First-principles data

Calculations on CHCCCHCHC* → CCHCHC* + CHC* on Ir(211) precovered with 5.5 O atoms/nm² (supercell area of 1.09 nm²) with r2SCAN+rVV10//rev-vdW-DF2 (remark: not checked against measurements) yield a reaction energy (each species adsorbed separately) of -0.84 eV.
With HSE06 on r2SCAN geometries, we obtain for an O atom (neighbours Ga at 1.83 Å (which has 4 O), Ga at 1.92 Å (3 O), Ga at 1.94 Å (4 O); 2.78 Å from the defect) at an O vacancy holding one H (charge 0; as H on metal; the missing O was bonded to 3 Ga; nearest metals Ga at 1.8 Å, Ga at 1.9 Å, Ga at 2.1 Å, Ga at 3.1 Å and Ga at 3.3 Å) in Ga2O3 in the amorphous phase (remark: a learned potential made the glass; this form is never the stable one in HSE06) a net s spin on the atom (in its PAW sphere) of 0.005 electrons and a net p spin on the atom (in its PAW sphere) of 0.033 electrons.
With HSE06 on r2SCAN geometries, we obtain for an O atom (bonded to 1 In, 1 Ga and 1 Zn; 2.93 Å from the defect) at an O vacancy holding one H (charge +1; as H on metal; the missing O was bonded to 1 In, 1 Ga and 1 Zn; nearest metals Zn at 1.9 Å, Ga at 2.0 Å, In at 2.2 Å, Ga at 2.6 Å and Ga at 2.9 Å) in InGaZnO4 in the amorphous phase (remark: such values missed their lab check; a learned potential made the glass; the sign means little, as η is near 1) a quadrupole coupling C_Q of ¹⁷O of 5.48 MHz.
Calculations on the Ir adatom on Si-terminated MnP-type IrSi(011) (ideal cut, lowest-energy termination) with RPBE (remark: not checked against measurements; the perfect crystal would probably distort at 0 K; the crystal distorts easily, so it may depend on the cell; may not be converged with the cell's size) yield an effective formation energy (against the bulk, stoichiometric crystal at 300 °C) of 1.01 eV.
With r2SCAN ΔSCF on r2SCAN+rVV10 geometries, we obtain for a surface Ti atom (bonded to 3 O, and to 2 O of the adsorbate; 0.9 Å above the adsorbate-free surface's top heavy atom; one of 2 alike) beside intact adsorbed RuO4 on O-terminated TiN(111) (1 ML of O on the sites of the next N layer, with H on one third of the O atoms) (surface coverage 1.08 nm⁻²) (remark: its lab check passed, but had no case like this; an idealized termination; partly dissociated, with a bond stretched by over 18%; its calibration, in a metal, may not carry over; a bond of the surface opens) a core-level Ti 2p3/2 binding energy (from the Fermi level, calibrated to one measured line) of 455.84 eV.
Calculations on a substitutional Ti dopant (TiC) in diamond (C) (neutral defects at 1e20 cm⁻³) with r2SCAN + T-matrix and Boltzmann transport (remark: this method missed its lab check) yield a mean phonon-defect scattering rate (4 THz) of 0.97 ns⁻¹, a mean phonon-defect scattering rate (6 THz) of 18 ns⁻¹, a mean phonon-defect scattering rate (8 THz) of 100 ns⁻¹, a mean phonon-defect scattering rate (12 THz) of 160 ns⁻¹, a mean phonon-defect scattering rate (16 THz) of 150 ns⁻¹ and a mean phonon-defect scattering rate (24 THz) of 140 ns⁻¹.
Calculations on rhombohedral Lu-Zn compound Lu2Zn17 in R-3m (after r2SCAN structural relaxation) with r2SCAN + Boltzmann transport with a constant relaxation time (remark: this method missed its lab check on Hall coefficients for a constant mean free path; the mean Hall coefficient's sign depends on the scattering that is assumed) yield an ordinary weak-field Hall coefficient at 295 K (negative if electron-like) (field along a) of -0.805 ×10⁻¹⁰ m³/C, an ordinary weak-field Hall coefficient at 295 K (negative if electron-like) (field along c) of 0.423 ×10⁻¹⁰ m³/C and an ordinary weak-field Hall coefficient at 295 K (negative if electron-like) (averaged over directions) of -0.396 ×10⁻¹⁰ m³/C.
Calculations on the vacancy–Mg complex (VC–MgSi) in 4H-SiC (4H host, C-sublattice h site and Si-sublattice k site, -1 charge state, spin-1/2, near-Cs symmetry) with r2SCAN on HSE06 geometries yield a net spin on all the C atoms of 0.25 electrons, a net spin on all the Mg atoms of 0.03 electrons and a net spin on all the Si atoms of 0.72 electrons.
Calculations on Ru2 adsorbed on single-layer 1T-HfS2 with r2SCAN+rVV10 (remark: this method missed its lab check; reactions weren't searched for, so a lower one may exist) yield an energy of a form that breaks surface bonds, relative to the lowest intact form of -1.06 eV.
With scalar-relativistic CCSD(T), we obtain for an isolated neutral Si–Mn atom pair (b = 0 trajectory on the lowest electronic state found, as a function of relative translational energy) (remark: not checked against measurements) a distance of closest approach (at 1 eV) of 1.771 Å, a distance of closest approach (at 3 eV) of 1.636 Å, a distance of closest approach (at 10 eV) of 1.408 Å, a distance of closest approach (at 100 eV) of 0.899 Å, a distance of closest approach (at 300 eV) of 0.675 Å and a distance of closest approach (at 1000 eV) of 0.4465 Å.
Calculations on Zn_Sn defect in a free-standing 1T-SnSe2 monolayer with rev-vdW-DF2 (remark: one charge is never the lowest in HSE06 (negative U); such values missed their lab check) yield a transition level above valence band (0/-1) of 1.14 eV, a transition level below conduction band (0/-1) of -0.43 eV, a transition level relative to the vacuum level (0/-1) of -5.03 eV, a transition level above valence band (-1/-2) of 1.21 eV, a transition level below conduction band (-1/-2) of -0.50 eV and a transition level relative to the vacuum level (-1/-2) of -4.96 eV.
With r2SCAN+rVV10, we obtain for the etch step (*O)3Si(OH) + SF4(g) → (*O)3SiF + SF3(OH)(g) (SF4 replacing OH) on OH-covered amorphous SiO2 (4.1 nm⁻²) (initial Si site coordination: 4 O at 1.59/1.61/1.64/1.65 Å, A_cell = 1.45 nm²) (remark: not checked against measurements; a better way to the gas may need less; one patch of a glass that a learned potential made; one site of one small amorphous model; the surface is metastable, as it has a lower form) a desorption energy of the gaseous product of 0.28 eV.
Calculations on the reaction Ge2H5* → GeH2* + GeH3* (decomposition of an adsorbed fragment; the group's GeH3 moves to a surface Si atom that is bonded to its site, and its Ge atom bonds to a surface Si atom that is bonded to its site) at neighbouring atoms of two dimers in one row (Si-Ge2H5 and Si-H) on Si(001) 2×1 surface without co-adsorbates (2.36 nm² supercell) with rev-vdW-DF2//r2SCAN+rVV10 (remark: not checked against measurements; a state with two lone dangling bonds may have a lower, spin-polarized form) yield a reaction energy of -0.09 eV.
Calculations on the gas-phase reaction GaCl3(PMe3) → GaCl3 + PMe3 with a collision-limit estimate on PBE0-D3(BJ) (remark: not checked against measurements) yield a log10 of an upper bound on the high-pressure rate constant in s⁻¹ (200 °C) of 0.8, a log10 of an upper bound on the high-pressure rate constant in s⁻¹ (300 °C) of 3.9 and a log10 of an upper bound on the high-pressure rate constant in s⁻¹ (400 °C) of 6.0.
With ωB97X-D3(BJ), we obtain for gaseous Mg(OAc)⁻ (singlet, anion of: (acetato)magnesium) a Mg-O distance (center to ligand) of 2.226 Å and a O-Mg-O angle of 60 degrees.
Calculations on the reaction SiH2I* → SiHI* + H* on Si-terminated C49-TiSi2(021) (axes a < c < b) with rev-vdW-DF2 (remark: not checked against measurements) yield a reaction energy (each species adsorbed separately) of -0.20 eV.